NH3 adsorbed on Ir(111) precovered with 6.8 CN per nm², 1.03 nm² cell; rev-vdW-DF2 (remark: the search may have missed a lower arrangement of the layer); shortest bond from adsorbate N to surface Ir: 2.12 Å; longest N-H bond length within the adsorbate: 1.04 Å